According to TASK, a Ge vacancy near the interface of HfO$_2$/SiO$_2$ on Si$_{0.75}$Ge$_{0.25}$(001) strained in-plane to Si (interface 4, lower (001) surface of Si$_{0.75}$Ge$_{0.25}$ adjoining SiO$_2$: site 7.3 Å within Si$_{0.75}$Ge$_{0.25}$, bonded to 1 Ge + 3 Si) (remark: one site in one model; the defect moves or rebonds away from this site; not converged with the cell's size; the same calculation in HSE06 missed its lab check) has a transition level above valence band of Si0.75Ge0.25 (0/-1) of 0.16 eV and a transition level above valence band of Si0.75Ge0.25 (-1/-2) of 0.52 eV.

According to DFT (r2SCAN), interstitial H near the interface of pseudomorphic Si on Si0.75Ge0.25(001) (6.8 Å into the Si from interface 1, bonded to 2 Si at charge +1, bonded to 1 Si at charge -1) (remark: one site in one model; a metastable level in HSE06; the same calculation in HSE06 missed its lab check) has a transition level above valence band of Si0.75Ge0.25 (0/-1) of 0.33 eV.

According to DFT (r2SCAN), a normal Si–Si bond plus one extra H atom near the interface of SiO$_2$ with Si$_{0.75}$Ge$_{0.25}$(001) pseudomorphically strained to Si (1.5 Å from interface 1 on the Si$_{0.75}$Ge$_{0.25}$ side) (remark: one site in one model; one charge is only metastable; the passivant doesn't stay bonded at the defect; the defect moves or rebonds away from this site; the same calculation in HSE06 missed its lab check) has a transition level above valence band of Si0.75Ge0.25 (+1/0) of -0.21 eV.